DFT results

| compound | space group | theory | result |
|---|---|---|---|
| NaCd2GaSe4 | Pmn2_1 | DFT-HSE06 | mass per unit volume 4.655 g/cm^3; mean nearest-neighbor separation 2.527 Å; lattice parameter a 8.892 Å; b 7.277 Å; c lattice constant 6.984 Å; average distance from Na to its 4 nearest neighbors 2.844 Å |
| Si3C | P6_3mc | DFT-r2SCAN | mass per unit volume 2.710 g/cm^3; mean nearest-neighbor separation 2.029 Å; lattice parameter a 3.413 Å; c lattice constant 11.69 Å; mean first-shell distance at the Si site 2.135 Å |